Q: What does DFT (LDA) give for a neutral Ta vacancy in TaS2H [R3m] (28-atom cell, from the pure elements) (remark: doubtful: it includes the strain energy of another functional's geometry)?
A: The formation energy is 9.44 eV.

Task: estimate the r²SCAN+rVV10 result for a neutral vacant vanadium site in CsVN2 [Fd-3m] (32-atom cell, from the pure elements).
Answer: formation energy 12.23 eV

Q: What does r²SCAN+D3(BJ) give for a neutral hydrogen interstitial in Pt4SSe7 [P3m1] (36-atom cell, from the pure elements)?
A: The formation energy is 0.73 eV.

Q: What does DFT-PBEsol give for a neutral vacant silicon site (site 3 of 3) in Y2Co4Si3P [P4mm] (40-atom cell, from the pure elements)?
A: The formation energy is 3.71 eV.

Task: estimate the PET-OMAD-S (machine-learned potential) result for neutral antisite aluminum on the germanium sublattice in Y3CuAl3Ge2 [P31m] (27-atom cell, from the pure elements).
Answer: formation energy 0.93 eV

Q: What does DFT-PBEsol give for a neutral vacant tellurium site (next to 3 Pd and 1 Ta) in a sheet of TaPdNiTe3 (36-atom cell, from the pure elements)?
A: The formation energy is 2.00 eV.

Task: estimate the DFT-PBEsol result for a neutral vacant zinc site in CaAu6Zn6 [P6/mmm] (39-atom cell, from the pure elements).
Answer: formation energy 0.95 eV

Task: estimate the DFT-r2SCAN result for a neutral vacant nitrogen site in In4NP3 [Pmm2] (32-atom cell, from the pure elements).
Answer: formation energy 0.99 eV

Task: estimate the PET-OMat-S (machine-learned potential) result for a neutral vacant barium site in BaZnIn6 [P4/mmm] (32-atom cell, from the pure elements).
Answer: formation energy 2.58 eV

Task: estimate the r²SCAN+D3(BJ) result for a neutral vacant hafnium site (site 1 of 3) in Hf3S2Se2Te2 [C2] (27-atom cell, from the pure elements) (remark: doubtful: the cell, or its vacuum, may be too small for this result).
Answer: formation energy 6.37 eV

Task: estimate the DFT-HSE06 result for the neutral antimony self-interstitial in LaPt3Sb [I4mm] (25-atom cell, from the pure elements) (remark: doubtful: it includes the strain energy of another functional's geometry).
Answer: formation energy 0.82 eV

Q: What does DFT-PBEsol give for a neutral vacant thallium site (site 2 of 2) in RbTl2InBr4 [P2/m] (32-atom cell, from the pure elements)?
A: The formation energy is 1.45 eV.

Task: estimate the SOGGA11 result for a neutral vacant sulfur site (site 1 of 4) in GeSb4S7 [P-3m1] (36-atom cell, from the pure elements) (remark: doubtful: it includes the strain energy of another functional's geometry).
Answer: formation energy 1.30 eV

Q: What does MACE-MPA-0 (machine-learned potential) give for a neutral oxygen interstitial in Ti6IrGe2 [P-62m] (27-atom cell, from the pure elements) (remark: doubtful: it relaxed to a cell whose proportions differ from the given one's by over 8%)?
A: The formation energy is -3.51 eV.

Task: estimate the r²SCAN+D3(BJ) result for a neutral Mo vacancy (next to 4 S and 2 Se) in TiMo3S7Se [Pm] (24-atom cell, from the pure elements) (remark: doubtful: the cell, or its vacuum, may be too small for this result).
Answer: formation energy 5.96 eV

Q: What does SevenNet-0 (machine-learned potential) give for a neutral vacant indium site (site 1 of 2) in In2GaAl3N6 [R3] (48-atom cell, from the pure elements)?
A: The formation energy is 5.28 eV.

Q: What does DFT-PBEsol give for a neutral Mg interstitial in MgZnGe3O8 [Cm] (26-atom cell, from the pure elements) (remark: doubtful: a reported test of magnetic order or of stability may not show what is said of it)?
A: The formation energy is 0.51 eV.

Q: What does WC give for neutral antisite chromium on the titanium sublattice in AgCrTiS4 [P2/m] (28-atom cell, from the pure elements) (remark: doubtful: it includes the strain energy of another functional's geometry)?
A: The formation energy is 2.38 eV.

Q: What does optB88-vdW give for the neutral tellurium self-interstitial in BaMo6Te8 [R-3] (30-atom cell, from the pure elements) (remark: doubtful: it includes the strain energy of another functional's geometry)?
A: The formation energy is 2.20 eV.

Task: estimate the DFT-r2SCAN result for the neutral cobalt self-interstitial in SrRhCoO6 [P312] (27-atom cell, from the pure elements).
Answer: formation energy -4.13 eV

Task: estimate the SG4 result for neutral antisite zinc on the gallium sublattice in RuPdZnGa [F-43m] (32-atom cell, from the pure elements) (remark: doubtful: it includes the strain energy of another functional's geometry).
Answer: formation energy 0.79 eV

Q: What does LAK give for a neutral vacant barium site in BaMg2AuZn [I4mm] (25-atom cell, from the pure elements) (remark: doubtful: it includes the strain energy of another functional's geometry)?
A: The formation energy is 2.29 eV.

Q: What does DFT-PBEsol give for a neutral Pb-on-Sr antisite in Sr4PbSe5 [I4/m] (30-atom cell, from the pure elements)?
A: The formation energy is 3.13 eV.

Task: estimate the PET-OMat-S (machine-learned potential) result for a neutral Mg vacancy in MgYNi4 [F-43m] (24-atom cell, from the pure elements).
Answer: formation energy 1.49 eV

Task: estimate the DFT (LDA) result for a neutral vacant oxygen site (site 1 of 6) in MgZnSn3O8 [Cm] (26-atom cell, from the pure elements) (remark: doubtful: it includes the strain energy of another functional's geometry).
Answer: formation energy 4.19 eV

Q: What does TM give for a neutral vacant sulfur site (site 1 of 4) in Ti2TaMoS8 [Imm2] (24-atom cell, from the pure elements) (remark: doubtful: it includes the strain energy of another functional's geometry)?
A: The formation energy is 3.39 eV.

Task: estimate the r²SCAN+SOC result for a neutral vacant molybdenum site (next to 8 Mo) in TaMo2 [P-3m1] (36-atom cell, Mo-rich) (remark: doubtful: it includes the strain energy of another functional's geometry).
Answer: formation energy 4.77 eV

Q: What does PET-OMat-S+D3(BJ) (machine-learned potential) give for a neutral vacant arsenic site (site 4 of 6) in GaAl6As6Sb [Cm] (42-atom cell, from the pure elements)?
A: The formation energy is 3.31 eV.

Task: estimate the MACE-MPA-0 (machine-learned potential) result for a neutral lithium interstitial in SnGe5 [P63mc] (48-atom cell, Ge-rich).
Answer: formation energy -0.18 eV

Task: estimate the DFT-HSE06 result for the neutral antimony self-interstitial in Ga3AlAs2Sb2 [Pm] (32-atom cell, from the pure elements) (remark: doubtful: it includes the strain energy of another functional's geometry).
Answer: formation energy 3.20 eV

Q: What does DFT-r2SCAN give for a neutral vacant cadmium site (site 2 of 2) in Mg3Cd3Zn2Se8 [P-4] (32-atom cell, from the pure elements)?
A: The formation energy is 3.93 eV.

Q: What does PET-OMat-S (machine-learned potential) give for a neutral vacant lanthanum site in LaAu2Ge2 [I4/mmm] (25-atom cell, from the pure elements)?
A: The formation energy is 3.79 eV.